First-principles data

With DFT-PBE, we obtain for a neutral barium vacancy (V<sub>Ba</sub>) (next to 8 Ba) in ordered Ba<sub>0.75</sub>Sr<sub>0.25</sub> (#225) (32-site supercell, μ_Ba at the Ba-rich limit) (remark: doubtful: it includes the strain energy of another functional's geometry) a formation energy of 1.79 eV.
With DFT-PBEsol, we obtain for a neutral aluminum self-interstitial (Al<sub>i</sub>) in hcp aluminum (72 atoms per supercell, pure elements as reference) (remark: doubtful) a formation energy of 2.59 eV.
With MACE-MPA-0 (machine-learned potential), we obtain for a neutral tantalum-on-hafnium antisite (Ta<sub>Hf</sub>) (next to 4 Hf and 10 Si) in Hf<sub>3</sub>TaSi<sub>8</sub> (#21) (24 atoms per supercell, pure elements as reference) a formation energy of 0.12 eV.
With DFT-PBEsol, we obtain for a neutral aluminum vacancy (V<sub>Al</sub>) (next to 6 Al and 4 Ni) in Rh<sub>2</sub>Ni<sub>3</sub>Al<sub>10</sub> (#123) (30 atoms per supercell, pure elements as reference) a formation energy of 1.50 eV.
With PBE+D3(BJ), we obtain for a neutral tin self-interstitial (Sn<sub>i</sub>) in ordered Sn<sub>0.2</sub>Si<sub>0.8</sub>C (#160) (30 atoms per supercell, pure elements as reference) (remark: doubtful: it includes the strain energy of another functional's geometry) a formation energy of 9.13 eV.
With PBE+D3(BJ), we obtain for a neutral P vacancy in Al2AsP (P3m1) (36-atom cell, from the pure elements) (remark: doubtful: it includes the strain energy of another functional's geometry) a formation energy of 4.39 eV.
Calculations on a neutral P-on-B antisite (next to 5 B and 1 P) in B6P (R-3m) (28-atom cell, P-rich) with r2SCAN+D3(BJ) (remark: doubtful: it includes the strain energy of another functional's geometry) yield a formation energy of 4.96 eV.
With DFT-PBEsol, we obtain for a neutral zirconium vacancy (V<sub>Zr</sub>) in ordered Hf<sub>0.5</sub>Zr<sub>0.5</sub>O<sub>2</sub> (#65) (24 atoms per supercell, pure elements as reference) a formation energy of 17.63 eV.
With PET-OMat-S (machine-learned potential), we obtain for a neutral nitrogen vacancy (V<sub>N</sub>) (next to 3 Ge and 1 Mg) in MgGeN<sub>2</sub> (magnesium germanium nitride) (#160) (28 atoms per supercell, pure elements as reference) a formation energy of 2.31 eV.
With DFT-PBEsol, we obtain for a neutral antimony vacancy (V<sub>Sb</sub>) in ordered NiZnSb<sub>0.5</sub>As<sub>0.5</sub> (#99) (24 atoms per supercell, pure elements as reference) a formation energy of 1.70 eV.
Calculations on a neutral titanium vacancy (V<sub>Ti</sub>) (site 1 of 3) in Ti<sub>3</sub>MoSi<sub>4</sub> (#47) (-1.5% biaxial epitaxial strain on (010) (ordered-phase indexing), 32-atom simulation cell, elemental phases as reference) with PET-MAD-S 1.6 (machine-learned potential) yield a formation energy of 1.54 eV.
With vdW-DF, we obtain for a neutral carbon self-interstitial (C<sub>i</sub>) in TiC (titanium monocarbide) (#166) ((111) biaxial strain ε = +3%, 32-atom cell, C-rich limit) (remark: doubtful: it includes the strain energy of another functional's geometry) a formation energy of 3.47 eV.